Calculated properties

compound, case, functional, remark, isotropic hyperfine coupling constant of ¹⁷⁷Hf [MHz], ¹⁷⁷Hf anisotropic hyperfine parameter b (A∥ = a + 2b) [MHz]
monoclinic hafnia, "Lu–Ti complex (LuHf–TiHf), charge 0, spin 1/2, about C1 symmetry, nucleus: Hf with 7 O at 2.04 to 2.23 Å, 2.23 Å from the atom with the most spin", DD-PBE0 on HSE06 geometries, hardly checked against measurements for such a metal; the isotropic part lacks core polarization, -13.9, -0.66